Calculated properties

* hexavanadium tridecaoxide (V6O13) (C2/m): r²SCAN+U compression modulus 177 GPa
* cooperite (platinum monosulfide): r2SCAN compression modulus 144 GPa
* Na2O2 (Immm): r2SCAN compression modulus 52 GPa
* ScZr3N (Pm-3m): r2SCAN compression modulus 128 GPa
* Ir7Cr3 (C2/m): r2SCAN compression modulus 292 GPa
* NiZrSb (Pnma): r2SCAN compression modulus 145 GPa
* Mg4VO5 (C2/m): r²SCAN+U compression modulus 170 GPa
* FeNb4P (P4/mcc): r2SCAN compression modulus 193 GPa
* Mo3Li2S4 (P1): r²SCAN+rVV10 compression modulus 78 GPa
* MgCa2O3 (P-3m1): r2SCAN compression modulus 129 GPa
* Fe3TcSi8 (P4/mmm): r2SCAN compression modulus 172 GPa
* Al2La3Ge2 (Immm), nonmagnetic calculation: r2SCAN compression modulus 62 GPa
* Fe5TcHf6 (Immm): r2SCAN compression modulus 184 GPa
* Na2B2Se7 (C2/c): r2SCAN compression modulus 21 GPa
* Mn2Rh (I4/mmm): r2SCAN compression modulus 133 GPa
* Ta3B2 (P4/mbm): r2SCAN compression modulus 273 GPa
* ZrCu2P2 (P-3m1): r2SCAN compression modulus 138 GPa
* AlPdHf (Amm2): r2SCAN compression modulus 154 GPa
* gadolinium cuprate (Gd2CuO4) (I4/mmm): r²SCAN+U compression modulus 157 GPa
* C15 YIr2 (Fd-3m): r2SCAN compression modulus 214 GPa
* InLa3O6 (Cmc21): r2SCAN compression modulus 119 GPa
* CaGe4O9 (C2): r2SCAN compression modulus 127 GPa
* Co5LiS8 (F-43m): r2SCAN compression modulus 98 GPa
* Mo9O26 (P2/c): r²SCAN+U compression modulus 99 GPa
* CdCuAgSiTe4 (I-4): r²SCAN+rVV10 compression modulus 52 GPa
* Fe3Pd4Cu (P4/mmm): r2SCAN compression modulus 177 GPa
* LaCrSe3 (Pnma): r2SCAN compression modulus 75 GPa
* NiFeSb4 (P2/m): r2SCAN compression modulus 82 GPa
* TiK2S3 (C2/c): r2SCAN compression modulus 29 GPa
* Sc3P2 (Pnma), nonmagnetic calculation: r2SCAN compression modulus 101 GPa
* In2LaBr5 (Pnma): r2SCAN compression modulus 19 GPa
* barium manganate(V) (Ba3Mn2O8) (R-3m): r²SCAN+U compression modulus 79 GPa